DFT results

formula & space group & system & theory & formation enthalpy [eV] \\
\hline
PbGe$_7$ & P3m1 & neutral Pb-site vacancy, 32-atom cell, Pb-rich & PBEsol & 0.46 \\